Simulation summary

α-cristobalite SiO2 (101) with silanol number α_OH = 4.9 nm⁻² (single silanols), C atom (in C5H13OSi; bonded to H, O and 2 C) of the adsorbed product of the step O-SiMe2(NMe2)* + iPrOH → O-SiMe2(OiPr)* + HNMe2 (earlier: SiMe2(NMe2)2 binds at O-H and loses NMe2 as HNMe2), coverage 0.61 per nm²; r²SCAN ΔSCF on r²SCAN+rVV10 geometries (remark: not checked against measurements; the product may have lower forms); core-level C 1s binding-energy shift (relative to C bonded to H, O and 2 C in gaseous iPrOH) 0.36 eV; initial-state part of the C 1s shift (relative to C bonded to H, O and 2 C in gaseous iPrOH) 1.24 eV; final-state (screening) part of the C 1s shift (relative to C bonded to H, O and 2 C in gaseous iPrOH) -0.88 eV